Simulation summary

| compound | case | theory | remark | result |
|---|---|---|---|---|
| Mg in place of one Mo atom 0.7 Å below the Mo(111) surface | - | rev-vdW-DF2 | this method missed its lab check on pure metals | substitution energy (Mg taken from solid Mg, Mo returned to solid Mo) 0.50 eV; segregation energy (from the like site 5.2 Å deep, negative if this site is favored) -0.79 eV |
| substitutional sodium on an zirconium site in a-Zr41Si11N48 | mean value over the sites sampled | RPBE on r2SCAN geometries | not checked against measurements; a learned potential made the glass | substitution energy (against bulk Na and bulk Zr) 2.53 eV |
| Rh in place of one Ir atom 0.7 Å below the stepped Ir(211) surface | - | rev-vdW-DF2 | this method missed its lab check on pure metals | substitution energy (Rh taken from solid Rh, Ir returned to solid Ir) -0.10 eV; segregation energy (from the like site 4.6 Å deep, negative if this site is favored) -0.03 eV |
| substitutional Mo on one Al site 2.9 Å below the Al-terminated NiAl(100) surface | - | rev-vdW-DF2 | this method missed its lab check on pure metals; the clean slab may be magnetic | substitution energy (Mo taken from solid Mo, Al returned to solid Al) 2.16 eV |
| H in place of one Rh atom 0.7 Å below the stepped Rh(211) surface | H sits at the side of the vacancy, whose formation is included | BEEF-vdW on rescaled rev-vdW-DF2 geometries | the same calculation in rev-vdW-DF2 missed its lab check on pure metals | substitution energy (H taken from gaseous ½ H2, Rh returned to solid Rh) 0.79 eV; segregation energy (from the like site 4.5 Å deep, negative if this site is favored) -1.09 eV |
| substitutional Pd at a site 2.2 Å below the W(110) surface | - | BEEF-vdW on rescaled rev-vdW-DF2 geometries | the same calculation in rev-vdW-DF2 missed its lab check on pure metals | substitution energy (Pd taken from solid Pd, W returned to solid W) 1.26 eV; segregation energy (from the like site 4.4 Å deep, negative if this site is favored) -0.08 eV |
| substitutional Ir at a top-layer Si site of the Si-terminated Mo3Si(110) surface | - | rev-vdW-DF2 | this method missed its lab check on pure metals | substitution energy (Ir taken from solid Ir, Si returned to solid Si) 1.87 eV; segregation energy (from the like site 3.2 Å deep, negative if this site is favored) 0.89 eV |
| Hf on Ni's site in amorphous Ni50Zr50 | mean over sites | PBEsol on r2SCAN geometries | not checked against measurements; a learned potential made the glass; only 2 sites gave a value | substitution energy (against bulk Hf and bulk Ni) 1.73 eV |
| TiN(100) surface with one Ti atom 0.2 Å below it replaced by Sn | tin relaxes away from the ideal site | rev-vdW-DF2 | this method missed its lab check on pure metals | substitution energy (Sn taken from solid α-Sn, Ti returned to solid Ti) 3.39 eV; segregation energy (from the like site 4.2 Å deep, negative if this site is favored) -3.67 eV |
| substitutional niobium on an tungsten site in a-W50Si20N30 | mean value over the sites sampled | DFT (r2SCAN) | not checked against measurements; a learned potential made the glass | substitution energy (against bulk Nb and bulk W) -1.26 eV |
| substitutional hafnium on an tungsten site in a-W36Si14N50 | mean value over the sites sampled | DFT (r2SCAN) | not checked against measurements; a learned potential made the glass | substitution energy (against bulk Hf and bulk W) -2.32 eV |
| Ir in place of one Pt atom 2.3 Å below the Pt(111) surface | - | BEEF-vdW on rescaled rev-vdW-DF2 geometries | the same calculation in rev-vdW-DF2 missed its lab check on pure metals | substitution energy (Ir taken from solid Ir, Pt returned to solid Pt) 0.28 eV; segregation energy (from the like site 4.6 Å deep, negative if this site is favored) 0.04 eV |
| one silver atom incorporated substitutionally on the titanium sublattice 4.2 Å beneath the C49-TiSi2(021) surface terminated by silicon | setting with a < c < b | BEEF-vdW on rescaled rev-vdW-DF2 geometries | the same calculation in rev-vdW-DF2 missed its lab check on pure metals; the real surface would probably be partly covered by its own adatoms | substitution energy (Ag taken from solid Ag, Ti returned to solid Ti) 4.48 eV; segregation energy (from the like site 4.5 Å deep, negative if this site is favored) 0.10 eV |
| Zn on W's site in amorphous Ni55W45 | mean over sites | RPBE on r2SCAN geometries | not checked against measurements; a learned potential made the glass; only 1 site gave a value | substitution energy (against bulk Zn and bulk W) 0.41 eV |
| V on Ta's site in amorphous TaC | mean over sites | DFT (r2SCAN) | not checked against measurements; a learned potential made the glass | substitution energy (against bulk V and bulk Ta) 0.43 eV |
| substitutional zirconium on an nickel site in a-Ni55W45 | mean value over the sites sampled | RPBE on r2SCAN geometries | not checked against measurements; a learned potential made the glass | substitution energy (against bulk Zr and bulk Ni) 0.49 eV |
| hydrogen substituted for one ruthenium atom 2.2 Å beneath the CsCl-type RuSi(110) surface terminated by both ruthenium and silicon | H at the side of the vacancy, vacancy formation included | BEEF-vdW on rescaled rev-vdW-DF2 geometries | the same calculation in rev-vdW-DF2 missed its lab check on pure metals | substitution energy (H taken from gaseous ½ H2, Ru returned to solid Ru) 2.84 eV; segregation energy (from the like site 4.2 Å deep, negative if this site is favored) -0.29 eV |
| Pd in place of one Al atom in the top plane of the Al/Ir-terminated IrAl(110) surface | - | rev-vdW-DF2 | this method missed its lab check on pure metals | substitution energy (Pd taken from solid Pd, Al returned to solid Al) 2.23 eV; segregation energy (from the like site 4.4 Å deep, negative if this site is favored) -0.83 eV |
| Ni substituted for one N atom 4.8 Å below the N-terminated ε-TaN(10-11) surface | - | r2SCAN+rVV10 on rescaled rev-vdW-DF2 geometries | the same calculation in rev-vdW-DF2 missed its lab check on pure metals | substitution energy (Ni taken from ferromagnetic solid Ni, N returned to gaseous NH3 minus 3/2 H2) 5.93 eV |
| substitutional Pd at a site 2.2 Å below the Nb(110) surface | - | r2SCAN+rVV10 on rescaled rev-vdW-DF2 geometries | the same calculation in rev-vdW-DF2 missed its lab check on pure metals | substitution energy (Pd taken from solid Pd, Nb returned to solid Nb) -0.37 eV; segregation energy (from the like site 4.6 Å deep, negative if this site is favored) 0.57 eV |
| NbSi2(10-12) slab with one Pd atom substituted at the Nb site 3.3 Å below its Si-terminated surface | - | r2SCAN+rVV10 on rescaled rev-vdW-DF2 geometries | the same calculation in rev-vdW-DF2 missed its lab check on pure metals | substitution energy (Pd taken from solid Pd, Nb returned to solid Nb) 1.55 eV; segregation energy (from the like site 4.1 Å deep, negative if this site is favored) -0.42 eV |
| substitutional Nb at a top-layer Si site of the Si-terminated IrSi(011) surface | indexed with b < a < c | r2SCAN+rVV10 on rescaled rev-vdW-DF2 geometries | the same calculation in rev-vdW-DF2 missed its lab check on pure metals | substitution energy (Nb taken from solid Nb, Si returned to solid Si) 1.29 eV |
| Rh in place of one Si atom in the top plane of the Si/Ti-terminated TiSi(210) surface | axes b < c < a | RPBE on rescaled rev-vdW-DF2 geometries | the same calculation in rev-vdW-DF2 missed its lab check on pure metals | substitution energy (Rh taken from solid Rh, Si returned to solid Si) 0.94 eV; segregation energy (from the like site 5.0 Å deep, negative if this site is favored) 0.09 eV |
| La on Ni's site in amorphous Ni55W45 | mean over sites | RPBE on r2SCAN geometries | not checked against measurements; a learned potential made the glass | substitution energy (against bulk La and bulk Ni) 2.82 eV |